When Co2Ag2CuRu (space group C2/m) is calculated with SOGGA11 (remark: doubtful: it includes the strain energy of another functional's geometry), the E_f is 0.40 eV atom⁻¹.
We ran r2SCAN on NiAu2 (space group I4/mmm) (remark: doubtful: it includes the strain energy of another functional's geometry) and found that its E_f is 0.08 eV atom⁻¹.
We ran HSE06 on BaCu2Si (space group Pmmn) (remark: doubtful: it includes the strain energy of another functional's geometry) and found that its E_f is -0.27 eV atom⁻¹.
When orthorhombic CdTe (space group #61) is calculated with MACE-MPA-0 (machine-learned potential), the E_f is -0.45 eV atom⁻¹. Measurements on CdTe (zincblende, F-43m) find a formation enthalpy of -22.1 kcal/mol.
We ran PET-OMat-S (machine-learned potential) on B5PAs2Sb2 (space group Imm2) and found that its E_f is 0.16 eV atom⁻¹.
When LiCuZnHfS4 (space group P222) is calculated with LDA, the E_f is -1.18 eV atom⁻¹.
We ran optB88-vdW on rhombohedral PtMg2Sr (space group #160) (remark: doubtful: it includes the strain energy of another functional's geometry) and found that its E_f is -0.56 eV atom⁻¹.
We ran vdW-DF3-opt1 on orthorhombic CuNb2Si2 (space group #71) (remark: doubtful: it includes the strain energy of another functional's geometry) and found that its E_f is -0.50 eV atom⁻¹.